Simulation summary

Formula & Space group & System & Method & Remark & Result \\
\hline
the reaction NH3* + Cl* → NH2* + HCl* on Si-terminated hexagonal MoSi2(10-11) & - & - & r²SCAN+rVV10//rev-vdW-DF2 & not checked against measurements & reaction energy (each species adsorbed separately) 0.90 eV \\
IrH(PF$_{3}$)$_{4}$* → IrH(PF$_{3}$)$_{3}$* + PF$_{3}$* on Ir(111) & - & - & optB88-vdW//rev-vdW-DF2 & the same calculation in rev-vdW-DF2 missed its lab check; no saddle, as the path falls straight to the products; further bonds break past the saddle & energy of the proposed path's top above the adsorbed reactant 0.19 eV; energy of the proposed path's top relative to the gas-phase reactant -0.70 eV \\
bare ruthenium(0001) & - & reaction HfCp(OMe)3 → C8H13HfO3* + H* (by C-H scission; HfCp(OMe)3 = (cyclopentadienyl)trimethoxohafnium) at a full inhibitor layer of acetylacetone (enol) (bound by Hacac → C5H7O2* + ½ H2; 2.5 per nm²), less one molecule per cell,, cell footprint 1.57 nm², gas pressure set to 10 Pa & transition-state theory on rev-vdW-DF2//r²SCAN+rVV10 & not checked against measurements; an unconfirmed saddle; assumes that the H is carried off; other bonds change too; with estimated vibrations & log10 of the net rate per site in s⁻¹, ignoring competing reactions (150 °C) -2.3; log10 of the net rate per site in s⁻¹, ignoring competing reactions (250 °C) -3.1; log10 of the net rate per site in s⁻¹, ignoring competing reactions (350 °C) -3.5 \\
iPrNH2 adsorbed on α-cristobalite SiO2(101) with 4.9 single silanols per nm² & - & 0.61 intact molecules per nm² & ωB97M-V//r²SCAN+rVV10 & the same calculation in r2SCAN+rVV10 missed its lab check & adsorption energy (negative if bound) -0.94 eV \\
pair of neutral Rb and Lu atoms in vacuum & - & lowest-energy spin-unrestricted solution found & scalar-relativistic CCSD(T) & unlike r2SCAN's & net number of unpaired spins (0.5 Å apart) 0.00; net number of unpaired spins (1.2 Å apart) 2; net number of unpaired spins (1.3 Å apart) 2; net number of unpaired spins (1.4 Å apart) 2; net number of unpaired spins (1.5 Å apart) 2 \\
pair of neutral Ti and Co atoms in vacuum & - & lowest-energy spin-unrestricted solution found & scalar-relativistic r²SCAN & - & net number of unpaired spins (1.1 Å apart) 1; net number of unpaired spins (1.2 Å apart) 1; net number of unpaired spins (1.3 Å apart) 1; net number of unpaired spins (1.4 Å apart) 1; net number of unpaired spins (1.5 Å apart) 1; net number of unpaired spins (1.6 Å apart) 1 \\
monoclinic gallium sesquioxide & - & Co substituting for Ga, charge +1, spin 1/2, on the Ga site with 6 O at a mean 2.00 Å, about Cs symmetry, nucleus: O with 3 Ga at 1.91 to 2.10 Å and 1 Co at 1.95 Å, 1.95 Å from the atom with the most spin, mean of 2 alike & PBEsol on HSE06 geometries & - & isotropic ¹⁷O hyperfine coupling a -0.29 MHz; axial ¹⁷O hyperfine coupling b (A∥ = a + 2b) 2.13 MHz; quadrupole coupling eQVzz/h of ¹⁷O -3.69 MHz; net spin on the atom (in its Voronoi cell) -0.007 electrons \\
Si(100)-(2×1):H with one H bonded to each Si of every dimer & - & band of the C-H stretch of CH2 bonded to C and N (the lower in wavenumber of 2 such; one mode per cell) at the reacting site after the step Si-H* + Hf(NEtMe)4 → Si-NEtMe* + HfH(NEtMe)3, simulation cell of 1.2 nm² & PBEsol & not checked against measurements; the product may have lower forms & infrared intensity (per cell, field normal to the surface) 0.0 km/mol \\
pair of neutral Mn and Ir atoms in vacuum & - & lowest-lying state found, taken as positive with the positive pole at Ir & scalar-relativistic r²SCAN & - & dipole moment (0.7 Å apart) -1.75 D; dipole moment (0.8 Å apart) -1.59 D; dipole moment (0.9 Å apart) -1.54 D; dipole moment (1 Å apart) -1.43 D; dipole moment (1.1 Å apart) -1.09 D; dipole moment (1.2 Å apart) 0.00 D \\
a-Al$_{2}$O$_{3}$ with 7.2 F/nm² & - & reaction AlI* + 2 F* → Al vacancy + AlF2I(g) at a top Al atom (originally bonded to 2 O and 2 F), cell area 1.11 nm² & r²SCAN+rVV10 & not checked against measurements; one patch of a glass that a learned potential made; the surface is metastable, as it has a lower form & desorption energy of the etch product 3.27 eV \\
Sc3Cu4Ge4 & Immm & r2SCAN structure, axes a < b < c & LAK + Boltzmann transport with a constant relaxation time & the same calculation in r2SCAN missed its lab check on Hall coefficients for a constant mean free path; a component's sign depends on the scattering that is assumed; so anisotropic that a polycrystal's value can lie far from the mean & ordinary weak-field Hall coefficient at 295 K (negative if electron-like) (field along a) 6.59 ×10⁻¹⁰ m³/C; ordinary weak-field Hall coefficient at 295 K (negative if electron-like) (field along b) -1.68 ×10⁻¹⁰ m³/C; ordinary weak-field Hall coefficient at 295 K (negative if electron-like) (field along c) 10.5 ×10⁻¹⁰ m³/C; ordinary weak-field Hall coefficient at 295 K (negative if electron-like) (averaged over directions) 5.13 ×10⁻¹⁰ m³/C \\
H_i defect in amorphous In-Ga-Zn oxide, cation ratio In:Ga:Zn = 1:3:2 & - & sample #6, 168 atoms & DD-PBE0 + transition-state theory with r²SCAN prefactors & a learned potential made the glass; the activation energy is too high, to judge by measurements & log10 of the defect's diffusivity in cm²/s (charge +1, at 100 °C) -16.4; log10 of the defect's diffusivity in cm²/s (charge +1, at 200 °C) -13.0; log10 of the defect's diffusivity in cm²/s (charge +1, at 300 °C) -10.8; log10 of the defect's diffusivity in cm²/s (charge +1, at 400 °C) -9.3 \\
clean TiN(100) & - & C atom (in C4F5; bonded to C and 2 F; one of 2 alike) of reacted hexafluorobutadiene (split into C4F5 (on Ti) and F (on Ti)), surface coverage 0.86 nm⁻² & r²SCAN ΔSCF on r²SCAN+rVV10 geometries & its lab check passed, but had no case like this; other products may be lower & core-level C 1s binding energy (from the Fermi level, calibrated to one measured line) 288.38 eV \\
peroxide defect (q = +2) formed by hole self-trapping in amorphous In-Ga oxide with In:Ga = 1:2 & - & in a few-Å radius around a VBM O site, initial first shell: 3 In at 2.02, 2.08, 2.12 Å, ε$_{F}$ at the CBM, w.r.t. the pristine host film & HISS & a learned potential made the glass; not checked against measurements, and a related check on crystals missed; one site in one model & formation energy (charge +2) 4.84 eV \\
amorphous InGaZnO_x (In/Ga/Zn molar ratio 2/1/1) & - & O atom (bonded to 3 In and 1 Zn; 2.43 Å from the defect) at an O vacancy (charge +2; the missing O was bonded to 3 In and 1 Zn; nearest metals In at 2.2 Å, In at 2.6 Å, Zn at 2.7 Å, In at 2.7 Å and In at 3.3 Å) & HSE06 on r²SCAN geometries & such values missed their lab check; a learned potential made the glass; includes a lasting rearrangement of the glass & quadrupole coupling C_Q of ¹⁷O 3.03 MHz \\
clean (001) surface of silicon with 2×1 periodicity & - & reaction 2 P (top layer) → P2(g) + a dimer vacancy (desorption of a group V dimer) at the two atoms of one dimer (bare P and bare P), surface supercell of 2.36 nm² & r²SCAN+rVV10 & not checked against measurements; a spin crossing wasn't calculated; its electronic state is in doubt; no saddle was found & activation barrier 5.07 eV \\
Ti$_{3}$AlC–monoclinic HfO$_{2}$–Ti$_{3}$AlC junction with all three layers (001)-oriented & - & Al atom (bonded to 1 O at 1.83 Å and 8 Ti at 2.67 to 3.16 Å; bonded to the added O; 4.1 Å into the electrode from the electrode's outer plane) at interstitial O (4.1 Å into the electrode from the electrode's outer plane) in a stack & LAK ΔSCF on r²SCAN geometries & atoms' shifts narrowly missed their lab check; one small model of the interface; the stack's own moments are left out; the frozen core made Al's shifts 12% off in test molecules & core-level Al 2p binding-energy shift (relative to the mean line inside the electrode without the defect) 0.46 eV \\
the first transition state in the aqueous cleavage of the Si-H bond of Si(GeH3)F2-H (a cluster model of SiGe) by HF & - & 3 further explicit waters, etchant at 1 mol/L, associative path; at this point: Si-F forms and H transfer & ωB97M-V/SMD//B3LYP-D4 & - & Si-H Wiberg bond order (bond to the leaving group) 0.89; intrinsic atomic orbital charge on the central Si 1.35 e; intrinsic atomic orbital charge on the leaving H -0.18 e; Si-F Wiberg bond order (forming bond) 0.13 \\
ordered inverse spinel dizinc stannate & P4$_{1}$22, #91 & Sb substituting for Zn, Wyckoff position 4c, coordinated by 4 O at an average distance of 1.99 Å & r2SCAN & - & unpaired electrons (charge +3) 0.0; unpaired electrons (charge +2) 1; unpaired electrons (charge +1) 0.0; local moment on the Sb atom (charge +2, in its PAW sphere) 0.18 μB \\
MoO(CH$_{3}$)* → MoO* + CH$_{3}$* on Mo(110) & - & - & optB88-vdW//rev-vdW-DF2 & the same calculation in rev-vdW-DF2 missed its lab check & activation barrier from the adsorbed reactant 0.41 eV \\
reaction cyclo[CCCHCHCH]* → CHCHCHCC* on Mo/N-terminated β-Mo2N(001) & - & - & harmonic transition-state theory on r²SCAN+rVV10//rev-vdW-DF2 & the same calculation in rev-vdW-DF2 missed its lab check on barriers & log10 of the forward rate constant in s⁻¹ (200 °C) -0.3; log10 of the forward rate constant in s⁻¹ (300 °C) 2.1; log10 of the forward rate constant in s⁻¹ (400 °C) 3.8; log10 of the backward rate constant in s⁻¹ (300 °C) 0.8 \\
wurtzite GaN & P63mc & Si on Ga's site next to a vacancy of Ga, charge +1, spin 3/2, about C1 symmetry, nucleus: Ga with 4 N at 1.93 to 1.94 Å, 3.89 Å from the atom with the most spin, mean of 2 alike & DD-PBE0 on HSE06 geometries & a state with opposed spins is lower; the ground state is unsure & quadrupole coupling eQVzz/h of ⁶⁹Ga 10.9 MHz; net spin on the atom (in its Voronoi cell) -0.004 electrons \\
gaseous Ga(OAc)3⁻ & - & doublet, rearranged, anion of: tris(acetato)gallium & ωB97X-D3(BJ) & - & shortest Ga-O distance 1.926 Å \\
gaseous GaH2(NHtBu)⁻ & - & doublet, anion of: (tert-butylamido)dihydridogallium & ωB97X-D3(BJ) & the ion is at best metastable & zero-point energy 4.070 eV \\